First-principles data

- NbMo2Ru9 (P-3m1): DFT (PBEsol) bulk modulus B 315 GPa
- CaFe₂Si₂ (Fmmm, orthorhombic): HSE06 hybrid DFT (remark: doubtful) mean atomic volume 17 A^3/atom
- YScAl₂N₄ (C2/m, monoclinic), under biaxial strain of +2.4% in the (010) plane, other dimensions fixed: r2SCAN meta-GGA low-frequency dielectric constant 36
- chalcopyrite BeSiN₂: HSE06+BSE real part of the complex refractive index at 589 nm with excitonic effects 2.162
- anti-NiAs-type RhB: DFT-LDA (remark: without LO-TO splitting) ω_max(Γ) 591 1/cm
- Zr₂SSeTe₂ (P3m1, trigonal): TM D(E) averaged from about 0.2 eV below to about 0.2 eV above E_F 0.489 states/eV per atom
- BiAsO4 (I41/a): PET-OMAD-S (machine-learned potential) C44 40.42 GPa, Voigt-Reuss-Hill Poisson ratio ν_VRH 0.350, polycrystalline longitudinal sound velocity 5.024 km/s, polycrystalline transverse sound velocity 2.412 km/s, elastic Debye temperature θ_D 345.7 K
- TaMo₂Cu₆Al₃ (Cmmm, orthorhombic): r2SCAN meta-GGA formation energy -0.1 eV/atom
- BaPtSn₂ (R-3m, rhombohedral): DFT-LDA (remark: without LO-TO splitting) ω_max(Γ) 157 1/cm
- MnNb₂O₆ (C2/m, monoclinic): r2SCAN meta-GGA lowest optical-branch frequency at the BZ center (negative for an imaginary mode) -29.29 1/cm
- Ta₆GeSi₂ (P-62m, hexagonal): HSE06 hybrid DFT formation energy -0.4 eV/atom
- SrAgZnAl2 (Imm2): DFT (PBEsol) room-temperature resistivity 19 micro-ohm cm
- LuAg₂Al (Fm-3m, cubic): DFT (PBEsol) D(E) averaged from about 0.2 eV below to about 0.2 eV above E_F 0.359 states/eV per atom, Fermi velocity averaged over the Fermi surface 7.064 10⁵ m/s, polarization-averaged intraband plasma energy 5.280 eV, bulk resistivity × MFP, directional mean 13.55 10⁻¹⁶ Ω m²
- ZrAu5Sb (P4/mmm): mBEEF D(E) averaged from about 0.2 eV below to about 0.2 eV above E_F 0.508 states/eV per atom
- LaHg3Al (I4mm), on the lattice of LaZn3Al: DFT-LDA D(E) averaged from about 0.2 eV below to about 0.2 eV above E_F 0.350 states/eV per atom
- AlNiP (P4/nmm): optB86b-vdW D(E) averaged from about 0.2 eV below to about 0.2 eV above E_F 0.140 states/eV per atom